First-principles data

Si(001)-(2×1) with all other surface sites capped by H, reaction B(CH3)3(g) → B(CH3)2* + CH3* (dissociative adsorption) at neighbouring atoms of two dimers in one row (bare Si and bare Si), 2.36 nm² surface cell / RPBE//r2SCAN+rVV10 (remark: r2SCAN+rVV10 missed its lab check on barriers) / ΔE‡ (from the adsorbed state) 0.22 eV / transition-state energy relative to the separated reactants 0.38 eV / reverse barrier height E_b,rev 1.97 eV / ΔE‡_overall, largest rise from any state to a subsequent one 0.38 eV
Ge(100)-(2×1) surface with one OH and one H per dimer (all OH on the same side of the dimer row), etch step (*Ge)2(*GeH)Ge(OH) + HF(g) + HF(g) → (*Ge)2(*GeH)GeF + HF(g) + H2O(g) (HF replacing OH, with a second HF as the proton's relay), Ge centre, initial d(Ge–O) = 1.80 Å, d(Ge–Ge) = 2.44, 2.45, 2.52 Å, breaking the bond initially 1.80 Å long, 1.28 nm² cell / RPBE//r2SCAN+rVV10 (remark: r2SCAN+rVV10 missed its lab check on barriers) / barrier height ΔE‡ above the adsorbed pre-reaction complex 0.58 eV / transition-state energy relative to the separated reactants -0.36 eV / backward activation energy E_a,b (adsorbed products as reference) 0.32 eV / ΔE_overall (maximum of later-state minus earlier-state energy, incl. desorption) 0.59 eV
α-quartz SiO2(0001) surface with a coverage of 9.7 F per nm², etch step (*O)2SiF2 + Cl2(g) → (*O)SiClF2 + *OCl (Cl2 breaking the Si-O back bond), 1.44 nm² surface cell / r2SCAN+rVV10 (remark: this method missed its lab check on barriers; a lower path may exist) / barrier height measured from the adsorbed state 2.69 eV / transition-state energy relative to the separated reactants 2.47 eV / transition-state energy relative to the final state, E_TS − E_FS 0.67 eV / max_(i<j) (E_j − E_i) along the reaction path 2.69 eV
amorphous Si3N4 functionalized with NH2 (4.3/nm²) and NH (4.3/nm²), etch step (*N)2SiF2 + HF(g) + H2O(g) → (*N)SiF3 + *NH + H2O(g) (HF breaking the Si-N back bond, with H2O as the proton's relay; once the site has reacted with 1 HF), 1.16 nm² slab cell, reaction at the Si with starting bonds of 1.59 and 1.60 Å to F and 1.71 and 1.73 Å to N, of which the 1.71 Å one is cleaved / HSE06-D3(BJ)//r2SCAN+rVV10 (remark: r2SCAN+rVV10 missed its lab check on barriers; a proton is already shared or passed in the adsorbed state; its edge-sharing tetrahedra may be unusually reactive; one patch of a glass that a learned potential made; one site of one small amorphous model; the surface is metastable, as it has a lower form) / barrier height ΔE‡ above the adsorbed pre-reaction complex 1.57 eV
HfO2(-111) (monoclinic, chlorinated surface, 9.2 Cl/nm²), ligand transfer Cl* + Ga(CH3)3 → CH3* + GaCl(CH3)2, which hands CH3 to a top Hf atom (originally bonded to 4 O and 3 Cl), 1.31 nm² surface cell / ωB97M-V//r2SCAN+rVV10 (remark: r2SCAN+rVV10 missed its lab check on barriers; a lower path may exist; includes the strain of a crowded layer; the saddle may be that of another motion) / barrier height measured from the adsorbed state 1.56 eV / transition-state energy relative to the separated reactants 1.02 eV / max_(i<j) (E_j − E_i) along the reaction path, including desorption 1.56 eV
hydroxylated α-Al2O3(0001), with 15.3 bridging OH per nm², reaction O-H* + O-Al(OiPr)2* → (O)2Al(OiPr)* + iPrOH (later ligand exchange; following O-H* + Al(OiPr)3 → O-Al(OiPr)2* + iPrOH; the grafted Al is bonded to one O and two OH of the surface), 1.37 nm² cell / rev-vdW-DF2//r2SCAN+rVV10 (remark: r2SCAN+rVV10 missed its lab check on barriers) / energy barrier 0.36 eV / reverse energy barrier from the product state before desorption 0.52 eV / effective activation barrier E_eff (maximum height of any state above any preceding state, desorption included) 0.84 eV